According to rev-vdW-DF2//r2SCAN+rVV10, a neutral O atom on N's site in bare GaN (10-10) slab subjected to −3.0% in-plane strain (cell cross-section 1.24 nm² parallel to the surface) (remark: r2SCAN+rVV10 missed its lab check; includes a rearrangement of the surface; the reference has a trapped carrier, so it depends on that one's depth) has a segregation energy from the 6th to the 2nd atomic layer, negative if favorable of -0.52 eV. According to HSE06-D3(BJ)//r2SCAN+rVV10, a neutral S atom on C's site in 4H-SiC(0001):H (cell cross-section 0.98 nm² parallel to the surface) (remark: r2SCAN+rVV10 missed its lab check) has a segregation energy from the 6th to the 2nd atomic layer, negative if favorable of -0.60 eV and an energy of the atom in the fourth layer relative to the sixth layer of -0.17 eV. According to r2SCAN+rVV10, a neutral Ca atom on Ga's site in unpassivated clean GaN(10-10) surface (cell cross-section 1.32 nm² parallel to the surface) (remark: this method missed its lab check) has a segregation energy from the 6th to the 2nd atomic layer, negative if favorable of -0.42 eV, a segregation energy from the 6th to the 3rd atomic layer, negative if favorable of -0.60 eV and an energy of the atom in the fourth layer relative to the sixth layer of -0.28 eV. At the r2SCAN+rVV10 level, a neutral C atom on N's site in clean (2×2)-reconstructed InN(0001) with indium adatoms (cell cross-section 1.30 nm² parallel to the surface) (remark: this method missed its lab check; the polar slab has an unscreened field) shows a segregation energy from the 6th to the 2nd atomic layer, negative if favorable of -0.65 eV.